r²SCAN+rVV10 gives the W/o-Hf0.5Zr0.5O2/W stack in short circuit ((001)-oriented Pca2_1 film, (110)-oriented metal) (8 cation planes thick, ordered alloy, bcc W strained to fit the film, abrupt single-domain model, polarization counted from cubic fluorite, with Nb in place of the metal of the electrode's first plane at its top interface, polarized toward the top interface, planes counted from the interface that the polarization points away from) (remark: not checked against measurements) an out-of-plane polar cation-anion offset in cation plane 2 of 0.26 Å, an out-of-plane polar cation-anion offset in cation plane 3 of 0.27 Å, an out-of-plane polar cation-anion offset in cation plane 4 of 0.28 Å, an out-of-plane polar cation-anion offset in cation plane 5 of 0.28 Å, an out-of-plane polar cation-anion offset in cation plane 6 of 0.28 Å and an out-of-plane polar cation-anion offset in cation plane 7 of 0.28 Å.

r²SCAN+rVV10 gives a (001)-oriented polar orthorhombic ZrO2 film (space group Pca2_1) between two short-circuited RuAl(110) electrodes (8 cation planes thick, CsCl-type RuAl strained to fit the film, abrupt single-domain model, polarization counted from cubic fluorite, polarized from bottom to top, with one O moved from the film's outermost layer into the electrode at the bottom interface, one per 80 Å², neutral cell, planes counted from the interface that the polarization points away from) (remark: not checked against measurements) an out-of-plane polar cation-anion offset in cation plane 2 of 0.30 Å, an out-of-plane polar cation-anion offset in cation plane 3 of 0.31 Å, an out-of-plane polar cation-anion offset in cation plane 4 of 0.32 Å, an out-of-plane polar cation-anion offset in cation plane 5 of 0.32 Å, an out-of-plane polar cation-anion offset in cation plane 6 of 0.33 Å and an out-of-plane polar cation-anion offset in cation plane 7 of 0.33 Å.

r²SCAN+rVV10 gives a (001)-oriented polar orthorhombic ZrO2 film (space group Pca2_1) between two short-circuited IrAl(110) electrodes (8 cation planes thick, CsCl-type IrAl strained to fit the film, abrupt single-domain model, polarization counted from cubic fluorite, polarized from bottom to top, with one O moved from the film's outermost layer into the electrode at the bottom interface, one per 80 Å², neutral cell, planes counted from the interface that the polarization points away from) (remark: not checked against measurements; an electrode reconstructed) an out-of-plane polar cation-anion offset in cation plane 2 of 0.30 Å, an out-of-plane polar cation-anion offset in cation plane 3 of 0.32 Å, an out-of-plane polar cation-anion offset in cation plane 4 of 0.32 Å, an out-of-plane polar cation-anion offset in cation plane 5 of 0.32 Å, an out-of-plane polar cation-anion offset in cation plane 6 of 0.33 Å and an out-of-plane polar cation-anion offset in cation plane 7 of 0.34 Å.

r²SCAN+rVV10 predicts that the short-circuited TaN(111)/Pca2_1-Hf0.5Zr0.5O2(001)/TaN(111) heterostructure with each electrode terminated by its Ta plane (8 cation planes thick, ordered alloy, rock-salt TaN strained to fit the film, abrupt single-domain model, polarization counted from cubic fluorite, with 1/2 O added and 1/2 H added for each outermost cation at its top interface, polarized toward the top interface, planes counted from the interface that the polarization points away from) (remark: not checked against measurements; an electrode reconstructed) has an out-of-plane polar cation-anion offset in cation plane 2 of 0.29 Å, an out-of-plane polar cation-anion offset in cation plane 3 of 0.30 Å, an out-of-plane polar cation-anion offset in cation plane 4 of 0.30 Å, an out-of-plane polar cation-anion offset in cation plane 5 of 0.30 Å, an out-of-plane polar cation-anion offset in cation plane 6 of 0.30 Å and an out-of-plane polar cation-anion offset in cation plane 7 of 0.29 Å.

r²SCAN+rVV10 predicts that the Zr/o-Hf0.5Zr0.5O2/Zr stack in short circuit ((001)-oriented Pca2_1 film, (0001)-oriented metal) (8 cation planes thick, ordered alloy, hcp Zr strained to fit the film, abrupt single-domain model, polarization counted from cubic fluorite, polarized from bottom to top, with one O moved from the film's outermost layer into the electrode at the bottom interface, one per 79 Å², neutral cell, planes counted from the interface that the polarization points away from) (remark: not checked against measurements; the electrode is strained by up to 6.6%; an electrode reconstructed) has an out-of-plane polar cation-anion offset in cation plane 2 of 0.32 Å, an out-of-plane polar cation-anion offset in cation plane 3 of 0.32 Å, an out-of-plane polar cation-anion offset in cation plane 4 of 0.32 Å, an out-of-plane polar cation-anion offset in cation plane 5 of 0.32 Å, an out-of-plane polar cation-anion offset in cation plane 6 of 0.32 Å and an out-of-plane polar cation-anion offset in cation plane 7 of 0.33 Å.

r²SCAN+rVV10 predicts that the short-circuited TiN(111)/Pca2_1-Hf0.5Zr0.5O2(001)/TiN(111) heterostructure with each electrode terminated by its Ti plane (8 cation planes thick, ordered alloy, rock-salt TiN strained to fit the film, single domain, polarization counted from cubic fluorite, with Ga in place of all the outermost cations and 1/2 O removed for each outermost cation at its top interface, polarized toward the top interface, planes counted from the interface that the polarization points away from) (remark: not checked against measurements; an interface reacted) has an out-of-plane polar cation-anion offset in cation plane 2 of 0.30 Å, an out-of-plane polar cation-anion offset in cation plane 3 of 0.31 Å, an out-of-plane polar cation-anion offset in cation plane 4 of 0.31 Å, an out-of-plane polar cation-anion offset in cation plane 5 of 0.31 Å, an out-of-plane polar cation-anion offset in cation plane 6 of 0.31 Å and an out-of-plane polar cation-anion offset in cation plane 7 of 0.32 Å.

r²SCAN+rVV10 predicts that a shorted capacitor of polar (Pca21) Hf0.5Zr0.5O2 (001) between O-ended IrO2(100) electrodes (10 cation planes thick, ordered alloy, rutile IrO2 strained to fit the film, abrupt single-domain model, polarization counted from cubic fluorite, planes counted from the interface that the polarization points away from) (remark: not checked against measurements; the film became distorted at an interface) has an out-of-plane polar cation-anion offset in cation plane 2 of 0.13 Å, an out-of-plane polar cation-anion offset in cation plane 3 of 0.20 Å, an out-of-plane polar cation-anion offset in cation plane 4 of 0.21 Å, an out-of-plane polar cation-anion offset in cation plane 5 of 0.21 Å, an out-of-plane polar cation-anion offset in cation plane 6 of 0.21 Å and an out-of-plane polar cation-anion offset in cation plane 7 of 0.21 Å.